## La2N2Se in C2/c, No. 15, (101) facet, outermost layer La, subsurface N2Se
r2SCAN meta-GGA results
surface energy: 0.7 J/m2

## AgMgAsO4 in I-4, No. 82, Ag monovacancy
r2SCAN with HSE06 band edges results
remark: further charges may be stable
zero phonon line (electron capture at charge 0): 1.77 eV
relaxation energy (electron capture at charge 0): 1.25 eV
mean phonon energy (electron capture at charge 0): 52 meV
classical barrier to nonradiative capture (electron capture at charge 0): 0.05 eV